| Compound | System | Functional | EA [eV] |
|---|---|---|---|
| AlSiO₃(OH) phase Egg | (001) surface plane, terminated by O over SiH, from the bulk band edges | r2SCAN | 0.20 |